4H-carborundum, P–vacancy defect pair (P_Si–Vac_C), 4H polytype, charge 0, spin 1/2, on the quasi-cubic site of C and the quasi-cubic site of Si, about Cs symmetry, nucleus: C with 4 Si at 1.87 to 1.89 Å, 1.89 Å from the atom with the most spin, mean of 2 alike
functional: DD-PBE0 on HSE06 geometries
isotropic HFCC for ¹³C: 18.7 MHz
axial component b of the carbon-13 hyperfine tensor (A∥ = a + 2b): 3.61 MHz
net spin within the atom's Voronoi cell: 0.039 electrons